Formula; Symmetry; Functional; Result
V6RhSn; Pm-3; DFT-r2SCAN; "mean Bader charge on vanadium atoms 0.53 e; mean Bader charge on rhodium atoms -1.93 e; mean Bader charge on tin atoms -1.26 e"
tetragonal Al4GeNi15; P4/mmm, no. 123; DFT-r2SCAN; "mean Bader charge on nickel atoms -0.56 e; mean Bader charge on aluminum atoms 2.05 e; mean Bader charge on germanium atoms 0.22 e"
AgAuZn3; Cmcm; DFT-r2SCAN; "mean Bader charge on silver atoms -0.04 e; mean Bader charge on gold atoms -0.78 e; mean Bader charge on zinc atoms 0.28 e"
ScAu2Al; P63/mmc; DFT-r2SCAN; "mean Bader charge on scandium atoms 1.69 e; mean Bader charge on gold atoms -1.70 e; mean Bader charge on aluminum atoms 1.70 e"
monoclinic K2O2STi; C2/c, no. 15; DFT-r2SCAN; "mean Bader charge on potassium atoms 0.83 e; mean Bader charge on titanium atoms 2.14 e; mean Bader charge on oxygen atoms -1.26 e; mean Bader charge on sulfur atoms -1.28 e"
monoclinic Mn3O13P3Sr; P21/m, no. 11; r2SCAN+U; "mean Bader charge on strontium atoms 1.71 e; mean Bader charge on manganese atoms 1.93 e; mean Bader charge on phosphorus atoms 3.88 e; mean Bader charge on oxygen atoms -1.47 e"
cubic LaO6PtSr2; Fm-3m, no. 225; DFT-r2SCAN; "mean Bader charge on strontium atoms 1.66 e; mean Bader charge on lanthanum atoms 2.04 e; mean Bader charge on platinum atoms 1.87 e; mean Bader charge on oxygen atoms -1.21 e"
BaAuIn; P-62m; DFT-r2SCAN; "mean Bader charge on barium atoms 1.24 e; mean Bader charge on gold atoms -1.17 e; mean Bader charge on indium atoms -0.07 e"
monoclinic Ca2Ga3Pd2; C2/m, no. 12; DFT-r2SCAN; "mean Bader charge on calcium atoms 1.37 e; mean Bader charge on palladium atoms -1.14 e; mean Bader charge on gallium atoms -0.15 e"
orthorhombic Ir2Ni2Ru; Immm, no. 71; DFT-r2SCAN; "mean Bader charge on nickel atoms 0.20 e; mean Bader charge on ruthenium atoms 0.28 e; mean Bader charge on iridium atoms -0.34 e"
monoclinic BiFe2Pd8; C2/m, no. 12; DFT-r2SCAN; "mean Bader charge on iron atoms 0.82 e; mean Bader charge on palladium atoms -0.28 e; mean Bader charge on bismuth atoms 0.61 e"
tetragonal Ca4PdPt; P4/mmm, no. 123; DFT-r2SCAN; "mean Bader charge on calcium atoms 1.26 e; mean Bader charge on palladium atoms -2.41 e; mean Bader charge on platinum atoms -2.62 e"
trigonal Ba2InZn6; P-3m1, no. 164; DFT-r2SCAN; "mean Bader charge on barium atoms 1.13 e; mean Bader charge on zinc atoms -0.28 e; mean Bader charge on indium atoms -0.57 e"
orthorhombic Fe3Pt4Zn; Pmmm, no. 47; DFT-r2SCAN; "mean Bader charge on iron atoms 0.85 e; mean Bader charge on platinum atoms -0.79 e; mean Bader charge on zinc atoms 0.61 e"
monoclinic Ga3N3Nb2Zr4; C2/c, no. 15; DFT-r2SCAN; "mean Bader charge on zirconium atoms 1.61 e; mean Bader charge on niobium atoms 1.07 e; mean Bader charge on gallium atoms -0.98 e; mean Bader charge on nitrogen atoms -1.88 e"
trigonal B2F2GeO3; P31m, no. 157; r2SCAN+rVV10; "mean Bader charge on germanium atoms 1.48 e; mean Bader charge on boron atoms 2.46 e; mean Bader charge on oxygen atoms -1.56 e; mean Bader charge on fluorine atoms -0.86 e"
cubic Cl12Na3Sn4; Im-3, no. 204; r2SCAN+rVV10; "mean Bader charge on sodium atoms 0.90 e; mean Bader charge on tin atoms 1.44 e; mean Bader charge on chlorine atoms -0.71 e"
Rb2BaNp2S7; I4/mmm; r2SCAN+rVV10; "mean Bader charge on rubidium atoms 0.84 e; mean Bader charge on barium atoms 1.57 e; mean Bader charge on neptunium atoms 2.01 e; mean Bader charge on sulfur atoms -1.04 e"
hexagonal KO7SbZn4; P63mc, no. 186; DFT-r2SCAN; "mean Bader charge on potassium atoms 0.86 e; mean Bader charge on zinc atoms 1.30 e; mean Bader charge on antimony atoms 3.06 e; mean Bader charge on oxygen atoms -1.30 e"
HgAsP; P1; DFT-r2SCAN; "mean Bader charge on mercury atoms 0.10 e; mean Bader charge on arsenic atoms 0.07 e; mean Bader charge on phosphorus atoms -0.17 e"
triclinic MgO7Se2; P-1, no. 2; DFT-r2SCAN; "mean Bader charge on magnesium atoms 1.79 e; mean Bader charge on selenium atoms 2.98 e; mean Bader charge on oxygen atoms -1.11 e"
cubic FeGa3Sr; Pm-3m, no. 221; DFT-r2SCAN; "mean Bader charge on strontium atoms 1.29 e; mean Bader charge on iron atoms -0.38 e; mean Bader charge on gallium atoms -0.30 e"
monoclinic F7SnY; P21, no. 4; DFT-r2SCAN; "mean Bader charge on yttrium atoms 2.46 e; mean Bader charge on tin atoms 2.89 e; mean Bader charge on fluorine atoms -0.76 e"
tetragonal Cr2LuSi2; I4/mmm, no. 139; DFT-r2SCAN; "mean Bader charge on lutetium atoms 1.64 e; mean Bader charge on chromium atoms 0.43 e; mean Bader charge on silicon atoms -1.25 e"